formula; space group; case; functional; remark; result
4H-SnS2; P6_3mc; Pd at the Sn position, 1 in 8; r2SCAN+rVV10; -; "lattice constant a 3.642 Å; lattice constant c 11.81 Å; mean distance from the doped site to its 6 nearest neighbours 2.419 Å; change in volume per atom -2.173 %"
Sn2VS6; R-3; atomically thin sheet, 2 layers; PBEsol+DMFT; -; "largest lasting moment of a d shell in the paramagnet 0.486 μB; largest instantaneous moment of a d shell 1.827 μB; mass enhancement of the quasiparticles 1.378"
HfSb2; I4/mcm; Ti at the Hf position, 1 in 8; DFT (r2SCAN); -; substitution energy 0.17 eV
Zn2ZrSc; Fm-3m; neutral Zn on the Sc site, 32-atom cell, from the pure elements; DFT (PBEsol); -; formation energy 0.76 eV
AlNiScO4; Imma; -; DFT (PBEsol); not the ground state; largest spin moment on one atom 1.550 μB
Ni9Pd3CoMn2; Cm; -; DFT (PBEsol); -; volume 11.6 Å³/atom
CdAg2SiSeTe3; P1; -; hybrid DFT (HSE06); -; "density 5.621 g/cm³; mean distance to the nearest neighbour 2.538 Å; lattice constant a 7.597 Å; lattice constant b 7.606 Å; lattice constant c 8.818 Å; mean distance from Se to its nearest neighbour 2.298 Å"
Ba5AuAg4; P4/mmm; (110) surface, 8.5 Å film; r2SCAN+rVV10; -; work function 2.51 eV
GaNiFe6N2; Fm-3m; neutral Ni-site vacancy, 40-atom cell; DFT (LDA); -; "density of states within about 0.4 eV of the Fermi level 1.011 states/eV per atom; spin polarisation near the Fermi level -14.04 %; net spin moment of the cell 30.38 μB; largest spin moment on one atom 1.280 μB"
Au2Cs3Br; P4/mmm; (110)-oriented surface, 11.9 Å film; DFT (PBEsol); -; ionization potential 3.83 eV
kesterite SnZnCu2Se4; I-4; Mo at the Cu position (site 1 of 2), 1 in 8; optB86b-vdW; doubtful: it includes the strain energy of another functional's geometry; substitution energy 2.15 eV
SnPd5Mg6; Immm; (010)-oriented surface, 10.0 Å film; r2SCAN+D3(BJ)-ATM; -; density of states within about 0.2 eV of the Fermi level 0.337 states/eV per atom
PbZrO4; C2/c; S at the O position, 1 in 16; hybrid DFT (HSE06); -; "calculated widest gap near the Fermi level 2.454 eV; calculated gap between filled and empty levels 2.454 eV"
SrMo6Se8; R-3; Te substituting for Se (3-fold site), 1 in 16; HSE12s; -; density of states within about 0.4 eV of the Fermi level 0.305 states/eV per atom
Cr2NiTe4; I4_1/amd; neutral Cr on the Te site, 28-atom cell; DFT (PBEsol); -; "density of states within about 0.4 eV of the Fermi level 0.626 states/eV per atom; spin polarisation near the Fermi level 31.37 %; net spin moment of the cell 25.95 μB; largest spin moment on one atom 3.820 μB"
AlCu3Pt4; C2/m; Au at the Pt position, 1 in 16; r2SCAN+rVV10; doubtful: it includes the strain energy of another functional's geometry; substitution energy 0.46 eV
PdNiTe; Pnma; (010) surface, 7.5 Å film; DFT (PBEsol); -; density of states within about 0.2 eV of the Fermi level 0.740 states/eV per atom
In3Zn3Zr2; Pmmm; Mo at the Zr position, 1 in 8; DFT (PBEsol); -; substitution energy 2.19 eV
Mg3La4Sc; P4/mmm; (110) surface, 5.5 Å film; DFT (PBEsol); -; surface energy 0.90 J/m2
CsScS2; R3m; -; hybrid DFT (HSE06); -; calculated band gap 2.76 eV
AuPd5Mg4; P4/mmm; (110)-oriented surface, 4.5 Å film; DFT (r2SCAN); doubtful; density of states within about 0.2 eV of the Fermi level 0.285 states/eV per atom
AlGa6As4Sb3; Cm; neutral Ga on the As site (site 1 of 4), 42-atom cell, from the pure elements; DFT (PBEsol); -; formation energy 1.62 eV
CoFeMnTi; F-43m; (110)-oriented surface, 8.1 Å film; vdW-DF-C09; doubtful: it includes the strain energy of another functional's geometry; surface energy 3.12 J/m2
CsAsH2; Cm; -; DFT (PBEsol); -; "lattice constant a 7.906 Å; lattice constant b 5.939 Å; lattice constant c 4.293 Å"
CaAu2Zn5; Immm; (100) surface, 9.5 Å film; vdW-DF3-opt2; -; work function 4.07 eV
CuMgAs; Pnma; neutral Mg-site vacancy (9-fold site), 48-atom cell, from the pure elements; DFT (LDA); doubtful: it includes the strain energy of another functional's geometry; formation energy 1.24 eV
Au2CoLa5; Pbam; (010)-oriented surface, 12.4 Å film; r2SCAN+rVV10; -; calculated band gap 0.00 eV
Zn2MgSrSi2; P-3m1; (11-20)-oriented surface, 6.3 Å film; MS-PBEl; -; work function 3.89 eV
Sn3Pb5Te8; Cmmm; neutral Te-site vacancy (site 1 of 5), 32-atom cell, from the pure elements; DFT (r2SCAN); -; formation energy 2.02 eV
CuGePSe; R3m; -; vdW-DF3-opt2; -; density of states within about 0.4 eV of the Fermi level 0.217 states/eV per atom
Sn2ZnO3; Pmmn; -; rVV10; -; "hole mass (harmonic mean over directions) 0.662 m_e; shear modulus (Hill average) 15.84 GPa; Young's modulus (Hill average) 40.14 GPa; Poisson's ratio (Hill average) 0.267"
Pt2Si; P31m; -; hybrid DFT (HSE06); -; density of states within about 0.4 eV of the Fermi level 0.159 states/eV per atom